Simulation summary

Neutral Va_Te (site 2 of 2) in a sheet of SiTe₂ (24-atom supercell) was studied in HSE, where its E_vac − E_CBM equals 3.4 eV.
Within GGA-PBEsol, monoclinic ordered Si₀.₅Sn₀.₅(100) (space group C2, No. 5) (H-passivated thin film, t = 3.8 Å) is found to have an E_vac − E_CBM of 2.8 eV.
monoclinic La₂CrO₆(001) (space group C2/c, No. 15) (4.0 Å thin film) was studied in BEEF-vdW, where its E_vac − E_CBM equals 3.1 eV.
Within MS0, orthorhombic HgZn₄S₄Se(100) (space group Imm2, No. 44) (7.8 Å thin film) is found to have an E_vac − E_CBM of 4.0 eV.
Within GGA-PBEsol, orthorhombic In₂AlN₂As(100) (space group Imm2, No. 44) (3.7 Å thin film) is found to have an E_vac − E_CBM of 3.5 eV.
The (100) surface of Na3TaS4 (space group I-42m) (15.4 Å film) was studied in r²SCAN, where its E_vac − E_CBM equals 3.5 eV.
M-type GdTaO₄(110) (space group C2/c, No. 15) (14.4 Å thin film) was studied in r²SCAN, where its E_vac − E_CBM equals 1.2 eV.
monoclinic Ge₅Si(100) (space group P2₁, No. 4) (H-passivated thin film, t = 11.8 Å) was studied in GAM, where its E_vac − E_CBM equals 3.6 eV.
The (100) surface of HgZn2Te3 (space group I-4m2) (6.6 Å film) was studied in r²SCAN, where its E_vac − E_CBM equals 3.7 eV.
As_S (site 3 of 3) in a sheet of In₂S₃ (1 out of 12) was studied in r²SCAN (remark: doubtful), where its E_vac − E_CBM equals 5.3 eV.
Within BEEF-vdW, the (100) surface of LiAuS2 (space group C2/m) (13.4 Å film) is found to have an E_vac − E_CBM of 5.9 eV.
Within mTASK, a two-dimensional structure of tetragonal BiOBr (space group P4/nmm, No. 129) (3-layer) is found to have an E_vac − E_CBM of 3.9 eV.
trigonal LaNiO₆I(112̄0) (space group P312, No. 149) (7.8 Å thin film) was studied in SOGGA, where its E_vac − E_CBM equals 5.0 eV.
Within r²SCAN, rhombohedral KRhSe₂(112̄0) (space group R3̄m, No. 166) (9.6 Å thin film) is found to have an E_vac − E_CBM of 3.4 eV.
Within HSE, monoclinic LiFeSn₂O₆(001) (space group C2/c, No. 15) (5.5 Å thin film) (remark: not the ground state) is found to have an E_vac − E_CBM of 4.2 eV.
Within GGA-PBEsol, a slab model of the (101̄1) surface of SrO (thickness: approx. 15 Å) is found to have an E_vac − E_CBM of 2.6 eV.
The (11-20) surface of NiF3 (space group R-3) (9.6 Å film) was studied in HSE, where its E_vac − E_CBM equals 8.8 eV.
A (11-20) film of ScInS2 (about 7 Å thick (on the ordered crystal's own axes), with Se for the outermost S) was studied in HSEsol, where its E_vac − E_CBM equals 3.4 eV.
A sheet of Bi4Sb2SeTe8 was studied in HSE, where its E_vac − E_CBM equals 4.4 eV.
cubic PdSnS(001) (space group P2₁3, No. 198) (12.2 Å thin film) was studied in SCAN+rVV10, where its E_vac − E_CBM equals 4.9 eV.
orthorhombic LiCaAs(001) (space group Pnma, No. 62) (11.8 Å thin film) was studied in GGA-PBEsol, where its E_vac − E_CBM equals 1.9 eV.
trigonal Sr₂CN₂F₂(112̄0) (space group P3̄m1, No. 164) (8.0 Å thin film) was studied in LDA, where its E_vac − E_CBM equals 1.6 eV.
Within r²SCAN, a slab model of the (001) surface of LiYbO₂ (thickness: approx. 7 Å) (remark: 4f levels left out) is found to have an E_vac − E_CBM of 1.1 eV.
trigonal BeZn₂Se₂Te(112̄0) (space group P3m1, No. 156) (8.0 Å thin film) was studied in HSE, where its E_vac − E_CBM equals 3.2 eV.